{"compound": "AlN (aluminum nitride)", "system": "complex of a Be atom occupying an Al lattice site and an Y atom occupying an Al lattice site, charge -1, atom: Y with 5 N at 2.13 to 2.75 Å, part of the defect", "method": "r2SCAN", "ground-state partial charge on yttrium from Bader analysis [e]": 1.95}
{"compound": "MoC", "space_group": "P-6m2", "system": "Y on Mo's site", "method": "r2SCAN", "partial charge on yttrium from Bader analysis [e]": 1.62, "local magnetic moment on Y [Bohr magnetons]": 0, "relaxation volume [Å^3]": 8.8, "d_min(Y-C) [Å]": 2.34, "d_min(Y-Mo) [Å]": 2.85}